## monoclinic Na2CaIrCl8 (#10)
r2SCAN+rVV10 results
magnitude of the Ca quadrupole coupling constant: 4.89 MHz
highest NQR transition frequency for Ca: 0.986 MHz

## orthorhombic Ti2VAl (#63)
DFT (r2SCAN) results
magnitude of the V quadrupole coupling constant: 0.259 MHz
highest NQR transition frequency for V: 0.054 MHz
electric field gradient (EFG) Vzz at aluminum nuclei: 0.16 ×10²¹ V/m²
asymmetry parameter η of the Al EFG tensor: 0.27
magnitude of the Al quadrupole coupling constant: 0.550 MHz
highest NQR transition frequency for Al: 0.163 MHz

## Pt2ZrAl (P63/mmc)
DFT (r2SCAN) results
magnitude of the Al quadrupole coupling constant: 14.0 MHz
highest NQR transition frequency for Al: 4.20 MHz

## rhombohedral RbLiGa2Cl8 (#148)
r2SCAN+rVV10 results
magnitude of the Li quadrupole coupling constant: 0.0089 MHz
highest NQR transition frequency for Li: 0.0044 MHz
electric field gradient (EFG) Vzz at gallium nuclei: 0.151 ×10²¹ V/m²
asymmetry parameter η of the Ga EFG tensor: 0.00
magnitude of the Ga quadrupole coupling constant: 0.626 MHz
highest NQR transition frequency for Ga: 0.313 MHz